Simulation summary

formula	symmetry	case	functional	remark	result
I41/amd ScVO4(110) on Pnma CaSc2O4(001)	-	-	r²SCAN+rVV10	-	interfacial work of separation 1.64 J/m^2; minimum atom–atom distance between film and substrate 1.79 Å; interface dipole (ID) 1.57 eV
I4/mcm Ta2Ni(110) on P63mc CdS(0001)A	-	-	r²SCAN+rVV10	this method failed a lab check: work of separation	interfacial work of separation 2.73 J/m^2
La10Si8O3	P6/mmm	-	DFT-r2SCAN	-	energy liberated by reaction with solid Al 0.64 eV per Al atom; relative mass increase Δm/m0 for the first Al uptake step 13.0 %
Cu(111) with a ZrAl3(001) overlayer, coincidence cell 3	-	-	r²SCAN+rVV10	-	interfacial work of separation 3.20 J/m^2; minimum atom–atom distance between film and substrate 2.36 Å; work function of ZrAl3 minus that of Cu -0.618 eV
Fd-3m YNi2(110) on Pm-3m LaSn3(110)	-	-	r²SCAN+rVV10	-	interfacial work of separation 2.89 J/m^2; minimum atom–atom distance between film and substrate 2.57 Å; work function of YNi2 minus that of LaSn3 -0.772 eV
cubic CsPbBr3(100) contacted by Au(100)	-	-	r²SCAN+rVV10 with HSE06 band edges	this method failed a lab check: a barrier's change between two metals on one substrate	p-SBH 0.349 eV
Na2S(110) with a Pb2O3(100) overlayer	-	-	r²SCAN+rVV10	-	interfacial work of separation 0.596 J/m^2; minimum atom–atom distance between film and substrate 2.21 Å; interface dipole (ID) -0.104 eV
K2S3(010) with a Co2Si(100) overlayer, coincidence cell 2	-	-	r²SCAN+rVV10	-	minimum atom–atom distance between film and substrate 2.11 Å; interface dipole (ID) 0.307 eV
P63/mmc Mg(0001) on I4/mmm Pa(110)	-	-	r²SCAN+rVV10	-	interfacial work of separation 2.14 J/m^2; minimum atom–atom distance between film and substrate 3.36 Å; work function of Mg minus that of Pa 0.210 eV
Ni(111) on ZnAl2O4(001) (spinel structure)	-	-	r²SCAN+rVV10 with HSE06 band edges	-	n-SBH 2.44 eV
Si(110) contacted by Ti	-	-	DFT-r2SCAN	-	interfacial energy -1.31 J/m^2
hexagonal CdS(11-20) contacted by Co2Si(100)	-	-	r²SCAN+rVV10 with HSE06 band edges	this method failed a lab check: a barrier's change between two metals on one substrate	n-SBH 0.117 eV; p-SBH 2.07 eV
Si(110) with a MoN(10-10) overlayer	-	-	r²SCAN+rVV10	-	minimum atom–atom distance between film and substrate 1.78 Å; interface dipole (ID) 0.122 eV
R3m BaTiO3(11-20) on P42/mnm SnO2(110), fit 3	-	-	r²SCAN+rVV10	-	interfacial work of separation 1.62 J/m^2; minimum atom–atom distance between film and substrate 2.03 Å; interface dipole (ID) -1.64 eV
BAs(110) with a PtSe2(0001) overlayer	-	-	r²SCAN+rVV10	this method failed a lab check: work of separation	interfacial work of separation 0.343 J/m^2
SrGe0.25Sn0.75O3/K0.5Ag0.5Ta0.75Sb0.25O3 heterojunction, pseudomorphic on K0.5Ag0.5Ta0.75Sb0.25O3(001)	-	-	a dielectric-dependent hybrid + SOC	-	valence band offset of SrGe0.25Sn0.75O3 with respect to K0.5Ag0.5Ta0.75Sb0.25O3 -0.281 eV; calculated band gap of SrGe0.25Sn0.75O3 3.99 eV; calculated band gap of K0.5Ag0.5Ta0.75Sb0.25O3 3.87 eV
P42/mnm RuO2(110) on P42/m PdS(101)	-	-	r²SCAN+rVV10 with HSE06 band edges	this method failed a lab check: a barrier's change between two metals on one substrate	n-SBH 0.0227 eV; p-SBH 0.859 eV
cubic Al2 C1 Ta3	P4_132	(110) facet	DFT-r2SCAN	-	surface energy 2.51 J/m^2
Ta3Ru/amorphous HfO2	-	-	DFT-r2SCAN	a learned potential made the glass	work function of the separated electrode 4.11 eV; unrelaxed work of separation 3.15 J/m^2
NdS(100) with an Al(100) overlayer	-	-	r²SCAN+rVV10	-	interfacial work of separation 1.50 J/m^2; minimum atom–atom distance between film and substrate 3.34 Å; work function of Al minus that of NdS 1.97 eV
Si(100) with a Ba4Sb2O(001) overlayer, coincidence cell 4	-	-	r²SCAN+rVV10	-	minimum atom–atom distance between film and substrate 2.71 Å; interface dipole (ID) -1.64 eV
BiOI/BiOBr bilayer	-	-	r²SCAN+rVV10 with HSE06 band edges	-	conduction band offset of BiOI with respect to BiOBr 0.0845 eV
RbNdSe2(10-14) with an Ag(111) overlayer, coincidence cell 2	-	-	r²SCAN+rVV10	-	minimum atom–atom distance between film and substrate 2.73 Å; interface dipole (ID) 1.44 eV
P63/mcm Sc5Si3(0001) on P63mc ZnS(0001)A [4H polytype]	-	-	r²SCAN+rVV10 with HSE06 band edges	this method failed a lab check: a barrier's change between two metals on one substrate	n-SBH 1.07 eV; p-SBH 2.37 eV